The model's 48 N atoms bonded to three Si in the amorphous Si3N4 in a stack of Si3N4 on the polar faces of GaN was studied in PBEsol on HSE06 geometries (remark: atoms' shifts narrowly missed their lab check; one small model of the interface; includes this model's interface dipole), where its mean initial-state N 1s binding-energy shift (relative to the mean line inside the GaN) equals -0.67 eV, its lowest initial-state N 1s binding-energy shift (relative to the mean line inside the GaN) equals -1.48 eV and its highest initial-state N 1s binding-energy shift (relative to the mean line inside the GaN) equals -0.06 eV.
Within PBEsol on HSE06 geometries, the model's 18 N atoms bonded to four Ga in the Al0.25Ga0.75N in a stack of SiO<sub>2</sub> on polar-face Al<sub>0.25</sub>Ga<sub>0.75</sub>N (remark: atoms' shifts narrowly missed their lab check; one small model of the interface) is found to have a mean initial-state N 1s binding-energy shift (relative to the mean line inside the Al0.25Ga0.75N) of 0.17 eV, a lowest initial-state N 1s binding-energy shift (relative to the mean line inside the Al0.25Ga0.75N) of -0.13 eV and a highest initial-state N 1s binding-energy shift (relative to the mean line inside the Al0.25Ga0.75N) of 0.42 eV.
The model's 28 N atoms bonded to six Ti in the electrode in a stack of monoclinic HfO2(010) between TiN(001) electrodes with 7.5 more O per nm² was studied in PBEsol on r2SCAN geometries (remark: atoms' shifts narrowly missed their lab check; one small model of the interface), where its mean initial-state N 1s binding-energy shift (relative to the mean line inside the electrode) equals -0.09 eV, its lowest initial-state N 1s binding-energy shift (relative to the mean line inside the electrode) equals -0.30 eV and its highest initial-state N 1s binding-energy shift (relative to the mean line inside the electrode) equals 0.08 eV.
The model's 22 N atoms bonded to five Ti in the electrode in a stack of amorphous Al<sub>2</sub>O<sub>3</sub> sandwiched between TiN(001) electrodes with 5.2 additional O atoms/nm² was studied in PBEsol on r2SCAN geometries (remark: atoms' shifts narrowly missed their lab check; one small model of the interface; the stack has a lower, rebuilt form), where its mean initial-state N 1s binding-energy shift (relative to the mean line inside the electrode) equals -0.77 eV, its lowest initial-state N 1s binding-energy shift (relative to the mean line inside the electrode) equals -0.96 eV and its highest initial-state N 1s binding-energy shift (relative to the mean line inside the electrode) equals -0.61 eV.
Within PBEsol on HSE06 geometries, the model's 60 N atoms bonded to four Ga in the GaN in a stack of HfO<sub>2</sub> on (0001)-oriented GaN (remark: atoms' shifts narrowly missed their lab check; one small model of the interface) is found to have a mean initial-state N 1s binding-energy shift (relative to the mean line inside the GaN) of 0.01 eV, a lowest initial-state N 1s binding-energy shift (relative to the mean line inside the GaN) of -0.20 eV and a highest initial-state N 1s binding-energy shift (relative to the mean line inside the GaN) of 0.41 eV.
The model's 4 N atoms bonded to three Ga and one H in the GaN in a stack of SiO2 on the polar faces of GaN was studied in PBEsol on HSE06 geometries (remark: atoms' shifts narrowly missed their lab check; one small model of the interface), where its mean initial-state N 1s binding-energy shift (relative to the mean line inside the GaN) equals -0.06 eV, its lowest initial-state N 1s binding-energy shift (relative to the mean line inside the GaN) equals -0.22 eV and its highest initial-state N 1s binding-energy shift (relative to the mean line inside the GaN) equals 0.05 eV.
Within PBEsol on r2SCAN geometries, the model's 11 N atoms bonded to five Ti in the electrode in a stack of TiN(001)/ZrO<sub>2</sub>(010)/TiN(001) heterostructure with ZrO<sub>2</sub> in the monoclinic phase (remark: atoms' shifts narrowly missed their lab check; one small model of the interface; the stack has a lower, rebuilt form; the stack's own moments are left out) is found to have a mean initial-state N 1s binding-energy shift (relative to the mean line inside the electrode) of -0.33 eV, a lowest initial-state N 1s binding-energy shift (relative to the mean line inside the electrode) of -0.37 eV and a highest initial-state N 1s binding-energy shift (relative to the mean line inside the electrode) of -0.21 eV.
The model's 23 N atoms bonded to five Ta in the electrode in a stack of amorphous HfO<sub>2</sub> sandwiched between TaN(001) electrodes with 4.8 additional O atoms/nm² was studied in PBEsol on r2SCAN geometries (remark: atoms' shifts narrowly missed their lab check; one small model of the interface; the stack has a lower, rebuilt form), where its mean initial-state N 1s binding-energy shift (relative to the mean line inside the electrode) equals -0.63 eV, its lowest initial-state N 1s binding-energy shift (relative to the mean line inside the electrode) equals -1.02 eV and its highest initial-state N 1s binding-energy shift (relative to the mean line inside the electrode) equals -0.06 eV.